MnZnCl<sub>4</sub> in C2/m, sheet, 1 layer | vdW-DF | ionization energy 6.44 eV
orthorhombic Ba₆SiGeI₄ in Fdd2 | DFT (PBE) | lowest optical phonon at the zone centre (negative if imaginary) 26.03 cm⁻¹
vanadium(IV) selenide, bromine dopant on a selenium site in a sheet, 7.14% Br | DFT (PBEsol) (remark: doubtful) | largest spin moment on one atom 1.507 μB
RbCd<sub>4</sub>As<sub>3</sub> in R-3m | DFT (PBEsol) (remark: doubtful) | density of states within about 0.2 eV of the Fermi level 0.038 states/eV per atom
Pb2ZrTiO6 in Amm2 | DFT (r2SCAN) | volume 13.7 Å³/atom
Ta6CN2 in P-31m | LAK | density of states within about 0.4 eV of the Fermi level 0.295 states/eV per atom
NaLiGa<sub>2</sub>Te<sub>4</sub> in I-4, (100) surface plane, 6.8 Å film | DFT (PBEsol) | electron affinity 3.77 eV
lanthanum yttriate in P3m1 | DFT (PBE) | calculated band gap 4.02 eV